Calculations on Rb2BaP2O7 [R32] with DFT-HSE06 yield a theoretical smallest valence-to-conduction band separation at the same k-point of 5.97 eV and a theoretical Eg^SOC of 5.96 eV. With DFT-r2SCAN, we obtain for Ti₅TaC₃ [C2/m, no. 12] a Ti 3d partial density of states at the Fermi level per eV per Ti atom of 0.77, a Ta 5d partial density of states at the Fermi level per eV per Ta atom of 0.49 and a C 2p partial density of states at the Fermi level per eV per C atom of 0.055.